Simulation summary

PET-OMat-S (machine-learned potential) predicts that TlCrOsO₆ (space group P312, #149) has a shear modulus (Hill average) of 22.71 GPa, a Young's modulus (Hill average) of 56.22 GPa, an elastic constant C11 of 152.9 GPa, an elastic constant C12 of 75.12 GPa, an elastic constant C13 of 9.44 GPa and an elastic constant C33 of 15.22 GPa.

DFT (PBEsol) predicts that Sn₄Si₄CGe₇ (space group Cm, #8) has a shear modulus (Hill average) of 41.07 GPa, a Young's modulus (Hill average) of 102.8 GPa, a Poisson's ratio (Hill average) of 0.251 and a Vickers hardness (empirical estimate) of 6.202 GPa.

rVV10 gives In2S2Se (space group R-3m) a shear modulus (Hill average) of 22.22 GPa, a Young's modulus (Hill average) of 56.61 GPa, an elastic constant C11 of 105.7 GPa, an elastic constant C12 of 38.62 GPa, an elastic constant C13 of 21.59 GPa and an elastic constant C33 of 43.67 GPa.

SevenNet-0 (machine-learned potential) predicts that BaMgAsH (space group P3m1, #156) has a shear modulus (Hill average) of 18.84 GPa, a Young's modulus (Hill average) of 47.90 GPa, an elastic constant C11 of 82.05 GPa, an elastic constant C12 of 38.45 GPa, an elastic constant C13 of 18.22 GPa and an elastic constant C33 of 36.26 GPa.

DFT (PBEsol) gives InSiCN (space group P3m1, #156) a shear modulus (Hill average) of 99.02 GPa, a Young's modulus (Hill average) of 249.3 GPa, an elastic constant C11 of 311.1 GPa, an elastic constant C12 of 96.53 GPa, an elastic constant C13 of 80.47 GPa and an elastic constant C33 of 422.3 GPa.

DFT (PBEsol) predicts that Sr₂Cu₂HfSe₅ (space group C2/m, #12) has a shear modulus (Hill average) of 27.29 GPa, a Young's modulus (Hill average) of 69.95 GPa, a Poisson's ratio (Hill average) of 0.281, a longitudinal speed of sound in a polycrystal of 3.717 km/s, a transverse speed of sound in a polycrystal of 2.050 km/s and an elastic Debye temperature of 241.3 K.

BEEF-vdW gives Ca6SiGeO2 (space group Fm-3m) a shear modulus (Hill average) of 48.90 GPa, a Young's modulus (Hill average) of 113.6 GPa, a highest zone-centre vibration of the computed cell of 374.7 cm⁻¹, a Poisson's ratio (Hill average) of 0.162, a longitudinal speed of sound in a polycrystal of 6.470 km/s and a transverse speed of sound in a polycrystal of 4.110 km/s.

MACE-MPA-0 (machine-learned potential) gives Ca3Ag7Zn2 (space group R-3m) a shear modulus (Hill average) of 18.65 GPa, a Young's modulus (Hill average) of 49.72 GPa, a Poisson's ratio (Hill average) of 0.333, a longitudinal speed of sound in a polycrystal of 3.401 km/s, a transverse speed of sound in a polycrystal of 1.702 km/s and an elastic Debye temperature of 204.1 K.